First-principles data

MgCuF4 (P21/c)
functional: HSE06 hybrid DFT
volume: 11.3 Å³ per atom

GaAl4As4Sb (Imm2)
functional: DFT (PBEsol)
volume: 24.0 Å³ per atom

Ti4TaCu3 (P4/mmm)
functional: BLYP
theoretical band gap: 0.00 eV

La2Ni2AsP (P-6m2)
functional: LAK
volume: 20.6 Å³ per atom